Within DD-PBE0 on HSE06 geometries, Ga on In's site next to interstitial O in bixbyite In2O3 in Ia-3 (charge +1, spin 1/2, on the In site with 6 O at a mean 2.19 Å, about C1 symmetry, nucleus: In with 6 O at 2.09 to 2.23 Å, 3.17 Å from the atom with the most spin) is found to have a quadrupole coupling eQVzz/h of ¹¹⁵In of 177 MHz and a net spin on the atom (in its Voronoi cell) of 0.000 electrons.